{"formula": "amorphous In-Ga-Zn-O (In:Ga:Zn = 1:1:2)", "case": "11 O atoms (those within 4 Å of the defect) at interstitial H (charge -1; as H on metal; nearest metals Ga at 1.7 Å, In at 1.9 Å, Zn at 2.8 Å, Zn at 2.9 Å and Zn at 3.2 Å)", "xc": "DFT-r2SCAN", "remark": "not checked against measurements; a learned potential made the glass; usually not the lowest form at this charge; without the cell's charged background, about 0.2 eV higher per unit of positive charge", "average O 1s XPS binding-energy shift (initial-state approximation, referenced to the same atoms without the defect) [eV]": -0.25}
{"formula": "reaction Ru(acac)2(CO)2(g) + AlCl3(g) + 7/2 H2(g) → RuAl(s) + CH3CCC(CH3)O(g) + CH3CHO(g) + CH3CCH(g) + 2 CO(g) + 3 HCl(g) + 2 H2O(g)", "case": "acac: acetylacetonate", "xc": "CCSD(T) with measured sublimation enthalpies and rev-vdW-DF2's formation energy of the solid", "reaction enthalpy at 298 K [eV]": 6.36}
{"formula": "single N-for-O substitution in an amorphous oxide with cation composition In:Ga:Zn = 1:2:1", "case": "site: O, original bonds: O–Ga 1.82 Å, O–Ga 1.87 Å, O–In 2.08 Å", "xc": "DFT-r2SCAN", "remark": "a learned potential made the glass; not checked against measurements, and a related check on crystals missed; a single hole may be bound too weakly; one site in one model; includes a lasting rearrangement of the glass", "(+1/0) level's depth below the conduction band minimum [eV]": 1.20, "(+1/0) level relative to the valence band maximum [eV]": 0.40}
{"formula": "interstitial C near the interface of nitrided SiO2 on the polar faces of 4H-SiC", "case": "5.5 Å into the amorphous SiO2 from interface 1, the Si face, (0001), of 4H-SiC against nitrided SiO2, bonded to 1 O + 1 Si at charge +2, bonded to 1 O + 2 Si at charge -1", "xc": "TASK", "remark": "one site in one model; one charge is only metastable; includes a wider rearrangement of the stack; the defect moves or rebonds away from this site; the same calculation in HSE06 missed its lab check", "0/-1 trap level above the valence band edge of 4H-SiC [eV]": 3.17}
{"formula": "monoclinic P21/c ZrO2 with 12.5% cation-site Pr doping and 3.12% of O sites vacant for charge compensation", "case": "σ = 0, single SQS configuration, Zr28Pr4O62", "xc": "r²SCAN+rVV10", "remark": "not checked against measurements", "minimum pseudocubic lattice parameter [angstrom]": 5.200, "intermediate axis length of the pseudocubic unit cell [angstrom]": 5.269, "pseudocubic long-axis length [angstrom]": 5.345}
{"formula": "V2AlC", "sg": "P63/mmc", "case": "N migration by the interstitial mechanism", "xc": "DFT-r2SCAN", "remark": "not checked against measurements", "migration energy Em within the (001) plane excluding ZPE [eV]": 2.04, "(001) in-plane migration barrier with zero-point correction [eV]": 2.01}
{"formula": "β-Si3N4(0001) with 6.0 NH2 and 6.0 NH per nm²", "case": "reaction N-Zr(NMe2)3* + N2H4 → N-Zr(NMe2)2(NHNH2)* + HNMe2 (co-reactant's ligand exchange; following N-H* + Zr(NMe2)4 → N-Zr(NMe2)3* + HNMe2; the grafted Zr is bonded to one NH and one NH2 of the surface), 1.50 nm² cell", "xc": "RPBE//r²SCAN+rVV10", "remark": "r2SCAN+rVV10 missed its lab check on barriers", "activation energy Ea measured from the adsorbed state [eV]": 1.34, "ETS relative to the separated reactants [eV]": 1.06, "reverse energy barrier from the product state before desorption [eV]": 0.51}
{"formula": "amorphous oxide of In and Zn in the atomic ratio 1:5", "case": "O atom (bonded to 4 Zn; 3.42 Å from the defect) at interstitial H (charge -1; as a hydroxyl; nearest metals Zn at 2.2 Å, Zn at 2.3 Å, Zn at 2.4 Å, Zn at 2.4 Å and Zn at 2.5 Å)", "xc": "DFT-r2SCAN", "remark": "not checked against measurements; a learned potential made the glass; metals trap two of the electrons, and in HSE06 such forms are almost never as stable as charge +1; includes a lasting rearrangement of the glass; without the cell's charged background, about 0.2 eV higher per unit of positive charge; with the core hole its sign may differ", "initial-state O 1s core-level binding energy shift relative to the O average in the defect-free film [eV]": 0.22, "O 1s binding energy shift without final-state effects, relative to the same atom in the absence of the defect [eV]": 0.02}
{"formula": "C on N's site beside a vacancy of N in free-standing monolayer h-BN", "xc": "DFT-HSE06", "remark": "not checked against measurements", "binding energy (positive if bound) for neutral defects [eV]": 2.32}
{"formula": "W-for-Si substitution at the (131) twin boundary of C54-TiSi2", "case": "coverage of 2.74 solute atoms per nm², with c the longest axis and a the shortest", "xc": "PBEsol + Landauer transport", "remark": "the same calculation in r2SCAN missed its lab check on pure metals' clean boundaries; may not be converged", "solute-induced increase in specific grain boundary resistance [fΩ m²]": 0.35, "specific resistance [fΩ m²]": 2.27, "average electron reflection coefficient [%]": 58.6, "Landauer conductance per unit area [×10¹⁵ S/m²]": 0.2579}
{"formula": "Si0.5Ge0.5(100)-(2×1), with one Cl on each dimer atom", "case": "etch step (*Ge)SiCl3 + H(g) → *Ge• + SiHCl3(g) (H• breaking the last Si-Ge back bond, from the Si side; once the site has reacted with 2 Cl2), at a site with one Si that starts bonded to Cl at 2.07, Cl at 2.07, Cl at 2.08, Cl at 2.69 and Ge at 2.55 Å, whose 2.55 Å bond breaks, 1.22 nm² cell", "xc": "r²SCAN+rVV10", "remark": "includes the strain of a crowded layer; its k-points omit Γ, so the gap may be too wide; one random arrangement of the alloy", "energy of the highest occupied state of the initial slab, referenced to vacuum [eV]": -6.47, "position of the slab's lowest empty level prior to reaction, with the vacuum level set to zero [eV]": -4.92}
{"formula": "dangling bond of N3≡Ga• type near the GaN(0001)/HfO2 interface", "case": "0.7 Å into the GaN from interface 1, the Ga face, (0001), of GaN against HfO2, total charge 0, reaction: Ga• + H2 → Ga-H + H", "xc": "r²SCAN+rVV10", "remark": "one path at one site in one model; not checked against measurements", "ΔE(∞), reactants and products each at infinite separation [eV]": 1.09}